DFT results

[DFT-r2SCAN] amorphous In-Zn oxide (In:Zn = 1:1), In atom (neighbours O at 2.07, 2.12, 2.24, 2.29, 2.29 and 2.42 Å; nearest metal Zn at 3.14 Å; 4.12 Å from the defect) at an O vacancy (charge +1; the missing O was bonded to 1 In and 2 Zn; nearest metals Zn at 1.8 Å, In at 2.0 Å, Zn at 2.3 Å, Zn at 3.4 Å and Zn at 3.5 Å) (remark: a learned potential made the glass; this form is never the stable one in HSE06): atomic s spin population ρs in the PAW sphere = 0.001 electrons, spin-up minus spin-down p occupancy of the atom's PAW sphere = 0.001 electrons, d component of the site-projected spin magnetisation (PAW sphere) = 0.001 electrons
[LAK on r2SCAN geometries] amorphous InGaZnO4 quenched at 270 K/ps, In atom (neighbours O at 2.08, 2.08, 2.29 and 2.38 Å; nearest metal Ga at 3.19 Å; 2.04 Å from the defect) with the most spin in its sphere at an O vacancy (charge +1; the missing O was bonded to 2 In and 1 Ga; nearest metals In at 2.0 Å, In at 2.1 Å, Ga at 2.3 Å, Ga at 3.5 Å and In at 3.8 Å) (remark: a learned potential made the glass; this form is never the stable one in HSE06): atomic s spin population ρs in the PAW sphere = 0.148 electrons, spin-up minus spin-down p occupancy of the atom's PAW sphere = 0.086 electrons, d component of the site-projected spin magnetisation (PAW sphere) = 0.000 electrons
[HSE06 on r2SCAN geometries] amorphous In-Ga-Zn-O (In:Ga:Zn = 4:2:3), Ga atom (neighbours O at 1.80, 1.83 and 1.93 Å; nearest metal Zn at 2.78 Å; 1.67 Å from the defect) with the most spin in its sphere at an O vacancy (charge +1; the missing O was bonded to 1 In, 1 Ga and 2 Zn; nearest metals Ga at 1.7 Å, Zn at 2.1 Å, Zn at 2.2 Å, In at 2.4 Å and Zn at 3.5 Å) (remark: a learned potential made the glass; this form is never the stable one in HSE06): atomic s spin population ρs in the PAW sphere = 0.096 electrons, spin-up minus spin-down p occupancy of the atom's PAW sphere = 0.109 electrons, d component of the site-projected spin magnetisation (PAW sphere) = 0.010 electrons
[DFT-r2SCAN] amorphous Ga2O3 (a-Ga2O3), O atom (neighbours Ga at 1.91 Å (which has 4 O), Ga at 1.96 Å (4 O), Ga at 1.99 Å (4 O); 2.26 Å from the defect) at an O vacancy holding one H (charge 0; as H on metal; the missing O was bonded to 3 Ga; nearest metals Ga at 1.8 Å, Ga at 2.0 Å, Ga at 2.6 Å, Ga at 2.7 Å and Ga at 3.0 Å) (remark: a learned potential made the glass; it may ionize in a larger cell; this form is never the stable one in HSE06): atomic s spin population ρs in the PAW sphere = 0.021 electrons, spin-up minus spin-down p occupancy of the atom's PAW sphere = 0.058 electrons
[LAK on r2SCAN geometries] amorphous In-Ga-Zn-O (In:Ga:Zn = 1:1:4), O atom (neighbours Ga at 1.84 Å (which has 4 O), Zn at 1.93 Å (4 O), In at 2.14 Å (5 O); H at 2.13 Å; 2.13 Å from the defect) at an O vacancy holding two H (charge +1; as two H on metals; the missing O was bonded to 2 In and 2 Zn; nearest metals Zn at 2.0 Å, In at 2.0 Å, Zn at 2.2 Å, In at 2.9 Å and Ga at 3.0 Å) (remark: a learned potential made the glass; the structure isn't a minimum in HSE06; this form is never the stable one in HSE06): atomic s spin population ρs in the PAW sphere = 0.005 electrons, spin-up minus spin-down p occupancy of the atom's PAW sphere = 0.118 electrons
[HSE06 on r2SCAN geometries] amorphous In-Zn oxide (In:Zn = 1:2), In atom (neighbours O at 2.13, 2.14, 2.15, 2.15, 2.27 and 2.36 Å; nearest metal Zn at 3.08 Å; 6.1 Å from the defect) at an O vacancy holding one H (charge 0; as H on metal; the missing O was bonded to 4 Zn; nearest metals Zn at 1.7 Å, Zn at 1.8 Å, Zn at 2.3 Å, Zn at 3.2 Å and Zn at 3.4 Å) (remark: a learned potential made the glass; this form is never the stable one in HSE06): atomic s spin population ρs in the PAW sphere = 0.001 electrons, spin-up minus spin-down p occupancy of the atom's PAW sphere = 0.000 electrons, d component of the site-projected spin magnetisation (PAW sphere) = 0.000 electrons
[DFT-r2SCAN] amorphous In-Ga-Zn oxide (In:Ga:Zn = 1:2:1), O atom (neighbours Ga at 1.84 Å (which has 4 O), Ga at 1.89 Å (3 O), Zn at 2.02 Å (4 O); 2.66 Å from the defect) at an O vacancy (charge +1; the missing O was bonded to 1 In and 2 Ga; nearest metals Ga at 1.6 Å, Ga at 2.8 Å, In at 2.8 Å, In at 2.9 Å and Zn at 3.2 Å) (remark: a learned potential made the glass; this form is never the stable one in HSE06): atomic s spin population ρs in the PAW sphere = 0.007 electrons, spin-up minus spin-down p occupancy of the atom's PAW sphere = 0.059 electrons
[LAK on r2SCAN geometries] a-Ga-Zn-O (cation ratio Ga:Zn = 5:1), Ga atom (neighbours O at 1.80, 1.85 and 1.89 Å; nearest metal Ga at 2.59 Å; 1.95 Å from the defect) with the most spin in its sphere at an O vacancy holding one H (charge 0; as H on metal; the missing O was bonded to 3 Ga; nearest metals Ga at 1.9 Å, Ga at 1.9 Å, Ga at 2.0 Å, Ga at 3.6 Å and Zn at 3.7 Å) (remark: a learned potential made the glass; this form is never the stable one in HSE06): atomic s spin population ρs in the PAW sphere = 0.065 electrons, spin-up minus spin-down p occupancy of the atom's PAW sphere = 0.084 electrons, d component of the site-projected spin magnetisation (PAW sphere) = 0.013 electrons
[DFT-r2SCAN] amorphous Ga-Zn oxide (Ga:Zn = 1:5), Zn atom (neighbours O at 1.88, 1.94 and 2.21 Å; nearest metal Zn at 2.80 Å; 1.83 Å from the defect) at an O vacancy (charge +1; the missing O was bonded to 1 Ga and 2 Zn; nearest metals Ga at 1.8 Å, Zn at 1.8 Å, Zn at 1.8 Å, Zn at 3.1 Å and Zn at 3.4 Å) (remark: a learned potential made the glass; this form is never the stable one in HSE06): atomic s spin population ρs in the PAW sphere = 0.020 electrons, spin-up minus spin-down p occupancy of the atom's PAW sphere = 0.026 electrons, d component of the site-projected spin magnetisation (PAW sphere) = 0.018 electrons
[DFT-r2SCAN] a-In-Ga-O (cation ratio In:Ga = 1:5), O atom (neighbours Ga at 1.77 Å (which has 3 O), Ga at 1.79 Å (4 O); 3.15 Å from the defect) at an O vacancy (charge +1; the missing O was bonded to 1 In and 2 Ga; nearest metals Ga at 1.5 Å, Ga at 2.0 Å, In at 2.5 Å, Ga at 3.3 Å and Ga at 3.6 Å) (remark: a learned potential made the glass; this form is never the stable one in HSE06): atomic s spin population ρs in the PAW sphere = 0.003 electrons, spin-up minus spin-down p occupancy of the atom's PAW sphere = 0.056 electrons
[DFT-r2SCAN] a-Ga-Zn-O (cation ratio Ga:Zn = 1:1), O atom (neighbours Ga at 1.84 Å (which has 4 O), Ga at 1.86 Å (3 O), Zn at 2.02 Å (4 O); 3.1 Å from the defect) at an O vacancy (charge +1; the missing O was bonded to 2 Ga and 1 Zn; nearest metals Ga at 1.7 Å, Ga at 2.9 Å, Zn at 3.0 Å, Ga at 3.0 Å and Ga at 3.7 Å) (remark: a learned potential made the glass; this form is never the stable one in HSE06): atomic s spin population ρs in the PAW sphere = 0.008 electrons, spin-up minus spin-down p occupancy of the atom's PAW sphere = 0.051 electrons
[LAK on r2SCAN geometries] amorphous In-Ga-Zn oxide (In:Ga:Zn = 1:3:2), O atom (neighbours Ga at 1.84 Å (which has 5 O), Zn at 1.93 Å (4 O), Zn at 1.96 Å (4 O); 2.49 Å from the defect) at interstitial H (charge 0; as H on metal; nearest metals Zn at 1.8 Å, Ga at 1.9 Å, Ga at 2.8 Å, Ga at 2.8 Å and Zn at 3.1 Å) (remark: a learned potential made the glass; this form is never the stable one in HSE06): atomic s spin population ρs in the PAW sphere = 0.002 electrons, spin-up minus spin-down p occupancy of the atom's PAW sphere = 0.115 electrons
[HSE06 on r2SCAN geometries] amorphous In-Ga-Zn oxide (In:Ga:Zn = 1:4:1), Zn atom (neighbours O at 1.89, 1.94, 2.07 and 2.14 Å; nearest metal Ga at 2.76 Å; 2.69 Å from the defect) at an O vacancy holding two H (charge +1; as two H on metals; the missing O was bonded to 3 Ga and 1 Zn; nearest metals Ga at 1.8 Å, Ga at 2.0 Å, Ga at 2.4 Å, Zn at 2.5 Å and Ga at 3.5 Å) (remark: a learned potential made the glass; the structure isn't a minimum in HSE06; this form is never the stable one in HSE06): atomic s spin population ρs in the PAW sphere = -0.001 electrons, spin-up minus spin-down p occupancy of the atom's PAW sphere = -0.002 electrons, d component of the site-projected spin magnetisation (PAW sphere) = 0.000 electrons
[DFT-r2SCAN] a-In-Ga-O (cation ratio In:Ga = 1:2), O atom (neighbours Ga at 1.96 Å (which has 4 O), Ga at 2.01 Å (5 O), In at 2.14 Å (6 O), In at 2.48 Å (6 O); 2.43 Å from the defect) at an O vacancy (charge +1; the missing O was bonded to 3 Ga; nearest metals Ga at 1.6 Å, Ga at 1.9 Å, Ga at 2.2 Å, In at 3.2 Å and Ga at 3.7 Å) (remark: a learned potential made the glass; this form is never the stable one in HSE06): atomic s spin population ρs in the PAW sphere = 0.006 electrons, spin-up minus spin-down p occupancy of the atom's PAW sphere = 0.038 electrons
[DFT-r2SCAN] amorphous In-Ga-Zn-O (In:Ga:Zn = 1:1:2), O atom (neighbours In at 2.03 Å (which has 5 O), In at 2.06 Å (4 O), Zn at 2.06 Å (5 O); 3.49 Å from the defect) at an O vacancy holding one H (charge 0; as H on metal; the missing O was bonded to 1 In and 2 Zn; nearest metals Zn at 1.8 Å, Zn at 2.2 Å, Zn at 2.8 Å, In at 3.0 Å and Zn at 3.3 Å) (remark: a learned potential made the glass; it may ionize in a larger cell; this form is never the stable one in HSE06): atomic s spin population ρs in the PAW sphere = 0.008 electrons, spin-up minus spin-down p occupancy of the atom's PAW sphere = 0.082 electrons
[HSE06 on r2SCAN geometries] amorphous In-Ga-Zn-O (In:Ga:Zn = 2:1:2), O atom (neighbours Ga at 1.85 Å (which has 3 O), Ga at 1.88 Å (5 O), Zn at 2.11 Å (4 O), Zn at 2.14 Å (5 O); 3.43 Å from the defect) at an O vacancy (charge +1; the missing O was bonded to 1 In, 1 Ga and 1 Zn; nearest metals Ga at 1.9 Å, Zn at 2.1 Å, Zn at 2.6 Å, In at 3.0 Å and Ga at 3.7 Å) (remark: a learned potential made the glass; this form is never the stable one in HSE06): atomic s spin population ρs in the PAW sphere = 0.004 electrons, spin-up minus spin-down p occupancy of the atom's PAW sphere = 0.050 electrons
[DFT-r2SCAN] amorphous Ga-Zn oxide (Ga:Zn = 2:1), Zn atom (neighbours O at 1.88, 1.90, 2.03 and 2.07 Å; nearest metal Zn at 2.86 Å; 2.54 Å from the defect) at an O vacancy (charge +1; the missing O was bonded to 2 Ga and 2 Zn; nearest metals Ga at 1.8 Å, Zn at 2.1 Å, Ga at 2.4 Å, Zn at 2.5 Å and Ga at 3.4 Å) (remark: a learned potential made the glass; this form is never the stable one in HSE06): atomic s spin population ρs in the PAW sphere = -0.002 electrons, spin-up minus spin-down p occupancy of the atom's PAW sphere = -0.001 electrons, d component of the site-projected spin magnetisation (PAW sphere) = 0.005 electrons